## PdPt3S4 (C2/m)
r2SCAN results
density of states N(E) averaged over approximately E_F ± 0.2 eV: 0.473 states/eV per atom